formula, space group, system, functional, electron work function [eV]
Ta5SeS, #129, (001) surface plane, r²SCAN+D4, 3.8
Ni3Al5S, #166, "(0001) surface plane, non-spin-polarized", r2SCAN meta-GGA, 6.8
Al5Ge, Cmmm, (131) surface, r2SCAN meta-GGA, 4.2
Sr3LaO4, #123, (110) surface plane, r²SCAN+rVV10, 2.9